Cl-covered Mo(110) at a coverage of 14.3 Cl atoms/nm², starting from the clean surface, removal of one surface atom as MoCl5(g), periodic surface cell, 0.84 nm² in area by RPBE//r2SCAN+rVV10 (remark: not checked against measurements; a rebuilt layer, which a real surface needn't reach; an upper bound) => minimum removal energy over the sites sampled, any ligands coming from the surface -1.11 eV
($\bar{1}$11) surface of monoclinic ZrO$_2$, bare at first, then loaded with 10.5 HBr per nm², removal of one surface atom as H2O(g), periodic surface cell, 1.33 nm² in area by r2SCAN+rVV10 (remark: not checked against measurements; a rebuilt layer, which a real surface needn't reach; an upper bound) => minimum removal energy over the sites sampled, any ligands coming from the surface 0.81 eV
initially bare Si(100), with buckled dimers (p(2×2)), after adsorbing 10.2 Br per nm², removal of one surface atom as SiBr2(g), 1.18 nm² cell by rev-vdW-DF2//r2SCAN+rVV10 (remark: not checked against measurements; a rebuilt layer, which a real surface needn't reach; an upper bound) => minimum removal energy over the sites sampled, any ligands coming from the surface 1.32 eV
initially clean wurtzite ZnO(10$\bar{1}$0) surface after adsorption of 8.9 HBr molecules per nm², removal of one surface atom as H2O(g), periodic surface cell, 1.34 nm² in area by HSE06//r2SCAN+rVV10 (remark: not checked against measurements; a rebuilt layer, which a real surface needn't reach; an upper bound) => minimum removal energy over the sites sampled, any ligands coming from the surface 1.72 eV